crystal  symmetry  system  functional  computed energy band gap [eV]
γ-CuTi  -  strained +3% in shear between [100] and [001]  LDA  0.00
AgCu₂PS₄  I4̄2m  -  HISS  3.14
AuFRaSe  P4/nmm  -1.5% isotropic strain within the (110) plane  B1WC  1.10
NiSi2  Fm-3m  +0.75% biaxial strain in the (110) plane  HISS  0.00
Al₂B₃N₅  Imm2  -2% isotropic strain within the (001) plane  PBEsol+D3(BJ)  2.74
Ga3AlPAs3  R3m  -1.2% biaxial strain in the (11-20) plane  HSE06  1.86
AlBGaP₃  Imm2  -  GW (G0W0@HSE06)  1.74
Hf₃ZrO₈ (hafnium zirconium oxide)  P4̄m2  -  HSE06  6.06
MgInBr2Cl  P4/mmm  -  HSE06  3.56
ClK₂O₆Sc  Fm3̄m  -  HSE06  2.47
intermetallic Y₂ZnAl  P4/mmm  -  HSE12s  0.00
Nb2PtPd  I4/mmm  -  HSE06  0.00
Mg2AgSb  Fm-3m  -  HSEsol  0.00
CaV₂O₆ (calcium vanadium oxide)  C2/m  -  DD-PBE0+SOC  5.50
BrClILi₃  Cc  -  HSE06  5.52
intermetallic MgAgZn₂  I4/mmm  -  rSCAN  0.00